First-principles data

Within EAM (force field), L12 Pt$_3$Ag ([110] axis strained uniaxially by -1%) (remark: without LO-TO splitting) is found to have a top optical phonon of 192 cm-1. Mn2CoZn [P4mm] (+0.75% biaxial strain in the (100) plane) was studied in DFT (PBEsol) (remark: doubtful; without LO-TO splitting), where its top optical phonon equals 271 cm-1.